Calculated properties

[HSE06 hybrid DFT] zincite (OZn), S_O-N_O associate, charge 0, spin 1/2, about Cs symmetry, nucleus: S with 4 Zn at 2.25 to 2.29 Å, part of the defect, 3.15 Å from the atom with the most spin: quadrupole coupling eQVzz/h of ³³S = -6.82 MHz, field-gradient asymmetry η = 0.17, net spin on the atom (in its Voronoi cell) = 0.108 electrons, net s spin on the atom (in its PAW sphere) = 0.006 electrons, net p spin on the atom (in its PAW sphere) = 0.075 electrons
[DD-PBE0 on HSE06 geometries] diamond-cubic Ge (Fd-3m), Ga on Ge's site next to S on Ge's site, at the measured lattice, charge 0, spin 1/2, about C3v symmetry, nucleus: S with 3 Ge at 2.48 to 2.49 Å and 1 Ga at 2.52 Å, part of the defect, 2.48 Å from the atom with the most spin (remark: the cell is far too small for this state; sensitive to the k-mesh): quadrupole coupling eQVzz/h of ³³S = 8.48 MHz, net spin on the atom (in its Voronoi cell) = 0.052 electrons
[DD-PBE0 on HSE06 geometries] monoclinic Ga₂O₃, S_O-In_Ga associate, charge +1, spin 1/2, on the O site with 3 Ga at a mean 1.91 Å and the Ga site with 6 O at a mean 2.00 Å, about C1 symmetry, nucleus: S with 2 Ga at 2.23 to 2.34 Å, 1 O at 2.39 Å and 1 In at 2.53 Å, part of the defect and with the most spin (remark: this charge is never the stable one): quadrupole coupling eQVzz/h of ³³S = -29.4 MHz, net spin on the atom (in its Voronoi cell) = 0.476 electrons